{"formula": "thenardite-type cadmium orthosilicate", "xc": "r2SCAN0", "incompressibility [GPa]": 138, "experiment": "bulk modulus = 119.5 GPa (thenardite structure, high-pressure structure refinement)"}